## Zn$_2$Sr$_4$LaBa$_3$ (Amm2)
vdW-DF-cx results
remark: doubtful: it includes the strain energy of another functional's geometry
ΔE$_{mix}$ vs. I4/mmm Ba$_2$Sr$_2$Zn and I4/mmm La$_2$Sr$_2$Zn: -40.32 meV/atom